With r²SCAN, we obtain for ScHf$_2$N$_3$ (No. 164) an enthalpy of formation of -2.1 eV atom⁻¹.

Calculations on post-perovskite CaPtO$_3$ with r²SCAN yield a κ$_L$ along the highest-κ direction at 300 K (r2SCAN, BTE) of 46.63 W/mK and a lattice thermal conductivity enhancement on isotopic purification at 300 K (r2SCAN) of 1.48 %.

With r²SCAN, we obtain for BiCu$_3$O$_6$ (No. 65) a crystal density of 7.36 g cm⁻³, an E$_{compound}$ − E$_{competing}$ phases of 95 meV per atom, an atomisation energy per atom of 3.82 eV atom⁻¹ and a total DOS at the Fermi energy of 0.24 per eV per atom.

Calculations on Cu$_2$HgSiS$_4$ (No. 31) with r2SCANh yield a theoretical electronic band gap of 1.4 eV.

With r2SCAN+rVV10, we obtain for Ba$_3$Rh$_2$In$_2$ (No. 12) a crystal density of 5.97 g cm⁻³, an E$_{compound}$ − E$_{competing}$ phases of 130 meV per atom, an atomisation energy per atom of 3.71 eV atom⁻¹ and a total DOS at the Fermi energy of 0.59 per eV per atom.

In the lab, BaGa2SiS6 (trigonal, R3) shows a density of 3.622 g/cm³ (calculated from lattice parameters, X-ray). Calculations on BaGa$_2$SiS$_6$ (No. 1) with r2SCAN+rVV10 yield a crystal density of 3.64 g cm⁻³, an E$_{compound}$ − E$_{competing}$ phases of -18 meV per atom and an atomisation energy per atom of 4.40 eV atom⁻¹.

Calculations on Bi$_2$MgMnO$_6$ (No. 14) (temperature: 300, grain: 50) with r2SCAN+U yield a four-phonon scattering fraction for heat-carrying modes at 300 K from the Boltzmann transport equation with r2SCAN+U of 13.0 %, a phonon mean free path at 50% cumulative lattice thermal conductivity at 300 K (BTE, r2SCAN+U) of 21.4 nm and a r2SCAN+U lattice thermal conductivity at 300 K for a grain size of 50 nm, normalized to the bulk value of 79.5 %.

With r2SCAN+rVV10, we obtain for CaCuAl$_4$ (No. 63) a width of the spectral range with hyperbolic behavior of 0.00 eV, a C* of 1, a CIE 1976 lightness (L*) of 84, an a* (CIE 1976 L*a*b*) of 0.00, a CIE 1976 colour parameter b* of -1 and a lowest plasma energy ħω_p over all polarisations of 3.66 eV.

With optB86b-vdW, we obtain for Lu$_2$Se (No. 194) (remark: the magnetic order is undecided) a net magnetic moment μ of 0.3 μ_B/atom.

Calculations on Li2BaSiTe4 (I-42m) (temperature: 300, mass of: Li, mass: 63.5) with Boltzmann equation in r2SCAN, with Li's mass set to 63.5 yield an average lattice thermal conductivity at 300 K (BTE, r2SCAN) with the atomic mass of one element changed of 1.10 W/mK, a phonon thermal conductivity κ$_{ph}$ in the highest-κ direction at 300 K, from the Boltzmann equation with r2SCAN and a modified mass for one element of 1.23 W/mK, a minimum over directions of the lattice thermal conductivity κ$_l$ at 300 K from r2SCAN Boltzmann transport with mass substitution on one element of 0.85 W/mK, a κ$_L$,max/κ$_L$,min at 300 K (r²SCAN, BTE, mass of one element modified) of 1.46, a direction-averaged κ$_L$ at 300 K without isotope scattering (r2SCAN phonon BTE, modified atomic mass for one element) of 1.13 W/mK and a mean phonon Γ/ω at 300 K (r2SCAN BTE, atomic mass of one species altered) of 2.26 %.

Calculations on Ag$_2$Se (No. 19) with r2SCAN+rVV10 (remark: only rough, in a semimetal) yield a ratio of the second-largest to the largest principal plasma energy of 0.82.

With r²SCAN, we obtain for Fe$_3$Co$_7$ (No. 12) a ratio of the second-largest to the largest principal plasma energy of 0.97, an α$_{sol}$ (flat surface) of 33 %, a visible light transmission (VLT) at 10 nm film thickness of 26 %, a LSPR quality factor −ε′/ε″ (λ = 250 nm) of 1.10, a 250 nm reflectivity of 61 % and a polarization contrast in reflectance at 250 nm of 1 points.

With r²SCAN, we obtain for AgZnGaTe$_3$ (No. 8) a shear modulus μ of 20 GPa and an elastic modulus of 52 GPa.

With a fit to the RPA's screening (on r2SCAN's bands), we obtain for Ag$_2$HgGeS$_4$ (No. 7) an inverse screening radius of 1.24 Å⁻¹.

Calculations on Ti2InN (P63/mmc) with r²SCAN yield a lowest principal value of ρ$_e$-ph at 300 K from r2SCAN with any correction for spin-orbit interaction of 32.76 uOhm cm.

Calculations on ZnIn2SnP4 (I-42m) with HSE06 yield an ω$_{max}$(Γ) in HSE06 without LO-TO splitting of 358 cm^-1, a HSE06 integrated intensity of the strongest infrared band of 1374 km/mol per formula unit, a ΣI_IR/V (all modes, HSE06) of 14.74 km/mol per Å³, a relative contribution of the most intense peak to the total infrared intensity at the HSE06 level of 48 % and a HSE06 frequency of the most intense IR mode of 306 cm^-1.

With r²SCAN, we obtain for the (311) surface of zinc-blende AlAs (F-43m) (remark: may be polar) a surface energy σ of 1.1 J m⁻².

With r²SCAN, we obtain for adelite CaMg(AsO$_4$)(OH) an atomic volume of 11 Å³/atom.

Calculations on the (010) facet of Zn(N$_3$)$_2$ (No. 14) with r2SCAN+rVV10 yield a surface energy σ of 0.2 J m⁻².

Calculations on La$_3$Re$_2$O$_{10}$ (No. 12) with r²SCAN (remark: the magnetic order is undecided) yield a net magnetic moment μ of 0.1 μ_B/atom.

Experiment gives LuGaO3 (phase not stated) a density of 8.8 g/cm³. Calculations on LuGaO3 (P63cm) with PBE0 yield a theoretical smallest direct band-gap energy E$_g$,dir of 5.33 eV, a crystal density of 8.19 g cm⁻³ and an E$_{compound}$ − E$_{competing}$ phases of 15 meV per atom.

Calculations on Li$_2$BeSiS$_4$ (No. 7) with r2SCAN+rVV10 with independent particles and HSE06's gap, where absorption reaches 1 per μm (remark: by direct transitions alone, 0.39 eV above the indirect gap) yield an E(α = 1 μm⁻¹) of 5.10 eV.

Calculations on Mg$_2$TiIn$_4$ (No. 139) with r²SCAN yield a shear modulus μ of 36 GPa and an elastic modulus of 90 GPa.

With r²SCAN, we obtain for the (111) facet of MnSb$_3$ (No. 204) a surface energy σ of 0.6 J m⁻².